DFT results

BiSbOS2 [P4/nmm], phosphorus substituting for sulfur (P(S)) (1-fold site), 12.5% P-doped / HSE06+D3(BJ) / calculated energy gap between occupied and unoccupied states: 0.000 eV
Ga2In4As3Sb3 [P1], cadmium substituting for gallium (Cd(Ga)) (next to 1 As and 3 Sb), 1 in every 6 substituted / GGA-PBEsol / calculated energy gap between occupied and unoccupied states: 0.000 eV
TaNb3P4 [P1] / HSE / calculated energy gap between occupied and unoccupied states: 0.047 eV
Ga3BP4 [Amm2], neutral phosphorus interstitial (P(i)), simulation box of 32 atoms / r²SCAN / calculated energy gap between occupied and unoccupied states: 0.000 eV